rev-vdW-DF2 gives an ordered monolayer of the carboxylic acid C7H6O2 (R-COOH → RCOO* + H*, R = phenyl, H* on a surface anion) on bare GaN(10-10) (3.04 molecules per nm², 1 per cell) a mean number of bonds to the surface of 2 per molecule and a mean bond length from the molecule's O to the surface's Ga of 2.00 Å.
rev-vdW-DF2 gives an ordered monolayer of the phosphonic acid C6H7O3P (R-PO(OH)2 → RPO3H* + ½ H2, R = phenyl) on bare CoSi2(111), ending in a Si-Co-Si trilayer (molecules packed at 3.28 per nm², 2 to a cell) (remark: a proton has passed between the heads, so the equation gives their average form) a mean number of bonds to the surface of 1.5 per molecule and a mean bond length from the molecule's O to the surface's Si of 1.74 Å.
rev-vdW-DF2 predicts that an ordered monolayer of the carboxylic acid C5H10O2 (R-COOH → RCOO* + H*, R = butyl, H* on a surface anion) on clean Cu2O(111) (molecules packed at 4.84 per nm², 3 to a cell) (remark: a non-stoichiometric surface may be more stable; not every molecule is bonded to the surface; protons moved, so the layer isn't quite the equation's product; includes a rearrangement of the surface) has a mean number of bonds to the surface of 0.67 per molecule.
rev-vdW-DF2 gives an ordered monolayer of C6H6O (R-OH → RO* + H*, R = phenyl, H* on a surface anion) on clean MgO(100) (molecules packed at 3.25 per nm², 2 to a cell) (remark: protons moved, so the layer isn't quite the equation's product) a mean number of bonds to the surface of 1 per molecule and a mean bond length from the molecule's O to the surface's Mg of 2.17 Å.
rev-vdW-DF2 predicts that an ordered monolayer of the silanetriol C6H8O3Si (O-H* + R-Si(OH)3 → O-Si(OH)2R* + H2O, R = phenyl) on hydroxylated wurtzite ZnO(0001), with 5.6 bridging OH per nm² (molecules packed at 3.7 per nm², 2 to a cell) (remark: the polar slab has an unscreened field; the silanes aren't cross-linked; protons moved, so the layer isn't quite the equation's product; includes a rearrangement of the surface) has a mean number of bonds to the surface of 2.5 per molecule, a mean bond length from the molecule's Si to the surface's O of 1.62 Å and a mean bond length from the molecule's O to the surface's Zn of 2.05 Å.
rev-vdW-DF2 predicts that an ordered monolayer of the carboxylic acid C8H8O2 (R-COOH → RCOO* + H*, R = benzyl, H* on a surface anion) on bare rutile SnO2(110) (3.11 molecules per nm², 2 per cell) (remark: sensitive to the slab's thickness) has a mean number of bonds to the surface of 1.5 per molecule and a mean bond length from the molecule's O to the surface's Sn of 2.16 Å.
rev-vdW-DF2 predicts that an ordered monolayer of the phosphonic acid C7H9O3P (R-PO(OH)2 → RPO3H* + ½ H2, R = benzyl) on clean TiN(100) (molecules packed at 3.74 per nm², 1 to a cell) has a mean number of bonds to the surface of 2 per molecule and a mean bond length from the molecule's O to the surface's Ti of 2.08 Å.
rev-vdW-DF2 predicts that an ordered monolayer of C6H6O (R-OH → RO* + H*, R = phenyl, H* on a surface anion) on bare monoclinic ZrO2(-111) (2.25 molecules per nm², 1 per cell) has a mean number of bonds to the surface of 2 per molecule, a bond length from the molecule's O to the surface's Zr of 2.09 Å and a bond length from the molecule's C to the surface's Zr of 2.83 Å.
rev-vdW-DF2 gives an ordered monolayer of the carboxylic acid C7HF5O2 (R-COOH → RCOO* + ½ H2, R = pentafluorophenyl) on adsorbate-free Ru(0001) surface (molecules packed at 2.65 per nm², 1 to a cell) a mean number of bonds to the surface of 2 per molecule and a mean bond length from the molecule's O to the surface's Ru of 2.08 Å.
rev-vdW-DF2 predicts that an ordered monolayer of the carboxylic acid C7H6O2 (R-COOH → RCOO* + ½ H2, R = phenyl) on bare Ta(110) (4.35 molecules per nm², 2 per cell) (remark: a carboxylate has bent over, and binds through its carbon too) has a mean number of bonds to the surface of 7 per molecule, a mean bond length from the molecule's O to the surface's Ta of 2.17 Å and a mean bond length from the molecule's C to the surface's Ta of 2.48 Å.